First-principles data

We ran transition-state theory on rev-vdW-DF2//r2SCAN+rVV10 (no better than guessing on published processes) on the initial uptake of Si2Cl6 after the inhibitor (dimethylamino)trimethylsilane (100 Pa; a full layer wherever it stays) on Si(100)-(2×1), with one H on each dimer atom versus methylated amorphous SiO2 (a model of SiOCH), with 2.8 Si-CH3 and 1.4 OH per nm² (precursor pressure of 10 Pa) (remark: this method missed its lab check on sticking probabilities; first steps on ideal surfaces, not a film's selectivity; one patch of a glass that a learned potential made; the limits are for a further step that takes 1 s or no time; the slab may have a lower form; this approach missed its lab check on selectivity; uptake on SiOCH may be too low) and found that its lower bound on log10 of the ratio of the uptake rate on H-terminated Si to that on SiOCH at 250 °C is -2.4, its lower bound on log10 of the ratio of the uptake rate on H-terminated Si to that on SiOCH at 400 °C is -1.6, its lower bound on log10 of the ratio of the uptake rate on H-terminated Si to that on SiOCH at 550 °C is -1.1, its log10 uptake rate ratio (H-terminated Si/SiOCH, 250 °C, upper bound) is 0.7, its log10 uptake rate ratio (H-terminated Si/SiOCH, 400 °C, upper bound) is 0.8 and its log10 uptake rate ratio (H-terminated Si/SiOCH, 550 °C, upper bound) is 0.8.